DFT results

rutile GeO2 in P42/mnm, Sb on Ge's site next to Si on Ge's site, charge +1, atom: O with 1 Si at 1.81 Å, 1 Ge at 1.96 Å and 1 Sb at 1.96 Å, 1.8 Å from the defect; HSE06 ΔSCF on r2SCAN geometries (remark: such values missed their lab check); O 1s binding energy shift with respect to the pristine bulk: 0.70 eV
bare cubic TaN(100), distorted, O atom (bonded to C, and to Ta of the surface) of intact adsorbed acetone, coverage 0.65 per nm²; r2SCAN ΔSCF on r2SCAN+rVV10 geometries (remark: not checked against measurements; the thin slab distorts; the surface is metastable, as it has a lower form; the slab is probably too thin, so it may be 0.4 eV off); core-level O 1s binding-energy shift (relative to O bonded to C in gaseous acetone, after adding the adsorbate-free surface's work function): -3.84 eV; initial-state part of the O 1s shift (relative to O bonded to C in gaseous acetone, after adding the adsorbate-free surface's work function): -0.21 eV; final-state (screening) part of the O 1s shift (relative to O bonded to C in gaseous acetone, after adding the adsorbate-free surface's work function): -3.63 eV
m-HfO2(001)/a-SiO2 heterostructure, O atom (bonded to 1 H at 0.98 Å and 2 Hf at 2.04 to 2.17 Å; bonded to the added H; 0.7 Å into the monoclinic HfO2 from the interface) at interstitial H (charge +1; 0.2 Å into the monoclinic HfO2 from the interface) in a stack; HSE06 ΔSCF (remark: atoms' shifts narrowly missed their lab check; one small model of the interface); shift in the oxygen 1s binding energy from its average in the interior of the monoclinic HfO2 in the structure without the defect: 1.85 eV
hydroxylated wurtzite ZnO(0001), with 5.6 bridging OH per nm², O atom (in C2H5OZn; bonded to C and Zn) of the adsorbed product of the step O-ZnEt* + N2O → O-Zn(OEt)* + N2 (earlier: ZnEt2 binds at O-H and loses Et as C2H6), coverage 0.92 per nm²; HSE06 ΔSCF on r2SCAN+rVV10 geometries (remark: not checked against measurements; the slab has an unscreened polarization field; the product may have lower forms); O 1s core-level shift (CLS) from the line of O bound to N in gas-phase N2O: -8.01 eV
film of SiO2 on (001) Si0.75Ge0.25 fully strained to Si, O atom (bonded to 2 Si at 1.65 to 1.66 Å with an angle of 147°; 2.5 Å from the defect's centre; 1.2 Å into the amorphous SiO2 from the interface) at a Si dangling bond (backed by two Si and one Ge, a model of the Pb1 centre) with added OH (charge 0; 0.2 Å into the amorphous SiO2 from the interface) in a stack; r2SCAN ΔSCF on HSE06 geometries (remark: atoms' shifts narrowly missed their lab check; one small model of the interface; the alloy is an ordered stand-in); oxygen 1s binding energy minus its average over the interior of the amorphous SiO2 lacking the defect: -0.26 eV
non-crystalline In–Ga–Zn oxide with [In]:[Ga]:[Zn] = 4:1:1, O atom (neighbours Ga at 1.85 Å (which has 5 O), In at 2.17 Å (6 O), In at 2.23 Å (7 O), Zn at 2.46 Å (5 O); 2.44 Å from the defect) at interstitial H (charge -1; as H on metal; nearest metals Zn at 1.6 Å, In at 1.9 Å, Ga at 2.8 Å, In at 2.9 Å and Ga at 3.0 Å); r2SCAN ΔSCF (remark: not checked against measurements; a learned potential made the glass; usually not the lowest form at this charge; includes a lasting rearrangement of the glass; without the cell's charged background, about 0.2 eV higher per unit of positive charge); XPS chemical shift ΔE_b of the O 1s level relative to its mean in the defect-free film: -0.89 eV
amorphous In-Ga-Zn oxide (In:Ga:Zn = 1:1:2), O atom (neighbours Zn at 1.88 Å (which has 3 O), Zn at 1.98 Å (4 O), Zn at 2.07 Å (4 O), In at 2.17 Å (6 O); 3.48 Å from the defect) at an O vacancy with one H 4.3 Å away (charge -1; as H on metal; the missing O was bonded to 2 In and 2 Zn; the metals nearest to the vacant site are In at 1.7 Å, Zn at 1.9 Å, Zn at 2.0 Å, Zn at 2.6 Å and Zn at 3.3 Å); HSE06 ΔSCF on r2SCAN geometries (remark: not checked against measurements; a learned potential made the glass; it may ionize in a larger cell; metals trap two of the electrons, and in HSE06 such forms are almost never as stable as charge +1; includes a lasting rearrangement of the glass; without the cell's charged background, about 0.2 eV higher per unit of positive charge); XPS chemical shift ΔE_b of the O 1s level relative to its mean in the defect-free film: 0.16 eV
amorphous Hf0.5Zr0.5O2 on amorphous SiO2, O atom (bonded to 1 H at 0.96 Å, 1 Si at 1.68 Å and 1 Hf at 2.24 Å; bonded to the added H; 1.6 Å into the amorphous SiO2 from the interface) at interstitial H (charge +1; 2.0 Å into the amorphous SiO2 from the interface) in a stack; HSE06 ΔSCF (remark: atoms' shifts narrowly missed their lab check; one small model of the interface; includes this model's interface dipole; not converged with the cell's size); oxygen 1s binding energy minus its average over the interior of the amorphous Hf0.5Zr0.5O2 lacking the defect: 3.78 eV
pristine monoclinic HfO2(001), O atom (bonded to 2 H, and to 2 Hf of the surface; donating an H bond to O) of intact adsorbed H2O, coverage 0.95 per nm²; PBEsol ΔSCF on r2SCAN+rVV10 geometries (remark: not checked against measurements; the surface is metastable, as it has a lower form; at best metastable, as a reacted form is lower); ΔBE(O 1s) vs. gas-phase H2O (reference O bonded to 2 H): -0.08 eV
HfZrO4 (HZO) in Pc, Sc_Hf–N_O complex, polar orthorhombic phase, Hf and Zr in alternate (001) planes, charge 0, on the O site with 2 Hf at 2.04 to 2.13 Å and 1 Zr at 2.17 Å, atom: O with 1 N at 1.52 Å, 1 Sc at 2.02 Å and 1 Zr at 2.13 Å, 1.5 Å from the defect; PBEsol ΔSCF on r2SCAN geometries (remark: such values missed their lab check); oxygen 1s core-electron binding energy minus its value at the same site in the defect-free lattice: 1.47 eV; O 1s binding energy minus its site-averaged value in the defect-free lattice: 1.24 eV
amorphous Ga2O3, O atom (of a hydroxyl; neighbours Ga at 1.88 Å (which has 4 O), Ga at 1.93 Å (5 O); H at 0.979 Å; 0.98 Å from the defect) at an O vacancy holding two H (charge +2; as one H on metal and a hydroxyl; the missing O was bonded to 3 Ga; nearest metals Ga at 1.9 Å, Ga at 2.3 Å, Ga at 2.5 Å, Ga at 2.7 Å and Ga at 2.9 Å); r2SCAN ΔSCF (remark: a learned potential made the glass; without the cell's charged background, about 0.2 eV higher per unit of positive charge); XPS chemical shift ΔE_b of the O 1s level relative to its mean in the defect-free film: 1.87 eV
amorphous In-Ga oxide (In:Ga = 1:2), O atom (neighbours Ga at 1.77 Å (which has 4 O), In at 2.13 Å (4 O), In at 2.14 Å (6 O); 2.95 Å from the defect) at an O vacancy (charge 0; the missing O was bonded to 3 Ga; nearest metals Ga at 1.5 Å, In at 2.2 Å, Ga at 2.8 Å, Ga at 2.9 Å and Ga at 3.4 Å); HSE06 ΔSCF on r2SCAN geometries (remark: not checked against measurements; a learned potential made the glass); XPS chemical shift ΔE_b of the O 1s level relative to its mean in the defect-free film: -0.90 eV
amorphous ternary oxide containing indium and gallium in a mole ratio of 1 to 5, O atom (of a hydroxyl; neighbours Ga at 1.84 Å (which has 4 O), Ga at 1.95 Å (4 O); H at 1.002 Å; 1.0 Å from the defect) at an O vacancy holding two H (charge +2; as one H on metal and a hydroxyl; the missing O was bonded to 3 Ga; nearest metals Ga at 1.8 Å, Ga at 2.1 Å, Ga at 2.1 Å, Ga at 3.1 Å and Ga at 3.6 Å); r2SCAN ΔSCF (remark: a learned potential made the glass; without the cell's charged background, about 0.2 eV higher per unit of positive charge); XPS chemical shift ΔE_b of the O 1s level relative to its mean in the defect-free film: 1.50 eV
non-crystalline In–Ga–Zn oxide with [In]:[Ga]:[Zn] = 3:1:2, O atom (of those within 4 Å) whose 1s level changes most at interstitial H (charge -1); LAK ΔSCF on r2SCAN geometries (remark: not checked against measurements; a learned potential made the glass; without the cell's charged background, about 0.2 eV higher per unit of positive charge; some sites aren't minima in HSE06; some sites include a lasting rearrangement of the glass; most sites probably have a lower form); mean O 1s core-level binding-energy shift over 28 sites (relative to the O mean in the defect-free film): -0.23 eV; O 1s core-level shift (CLS) from the mean O 1s BE of the defect-free film, minimum across 28 sites: -0.85 eV; shift in O 1s core-electron binding energy (ΔCEBE) from the O average of the film without defects, maximum of 28 sites: 0.33 eV
amorphous InGaZnO4 capped with amorphous Al2O3, O atom (bonded to 3 Al at 1.75 to 2.01 Å; 3.2 Å from the defect's centre; 3.0 Å into the amorphous Al2O3 from the interface) at an O vacancy with added S (charge +2; 5.6 Å into the amorphous Al2O3 from the interface) in a stack; PBEsol ΔSCF on HSE06 geometries (remark: atoms' shifts narrowly missed their lab check; one small model of the interface; includes a wider rearrangement of the stack); oxygen 1s binding energy minus its average over the interior of the amorphous Al2O3 lacking the defect: 0.25 eV; initial-state term of the O 1s XPS chemical shift, measured from the mean peak position within the amorphous Al2O3 layer of the model without the defect: 0.36 eV; screening contribution to the O 1s binding-energy shift with respect to the average inside the a-Al2O3 without the defect: -0.11 eV
alpha-quartz SiO2 in P3221, Ge on Si's site next to interstitial Li, charge -1, atom: O with 1 Si at 1.59 Å, 1 Li at 1.92 Å and 1 Ge at 1.94 Å, 1.7 Å from the defect; r2SCAN ΔSCF (remark: such values missed their lab check); O 1s binding energy shift with respect to the pristine bulk: -2.43 eV; initial-state term of ΔE_B(O 1s) (defective minus perfect crystal): -1.80 eV; final-state relaxation contribution to the O 1s BE shift from the perfect-lattice value: -0.63 eV